Computed values

We ran r2SCAN on one hydrogen atom at an oxygen vacancy site in amorphous InGaZnO$_4$ with a low density of 5.53 g/cm³ (charge +1, with H bonded to Ga at 1.68 Å, In at 2.03 Å, and 2.43 Å from the nearest O) (remark: a learned potential made the glass; this method's wavenumbers just missed their lab check) and found that its highest harmonic wavenumber of H is 1499 cm-1 and its Bader charge of H is -0.49 e.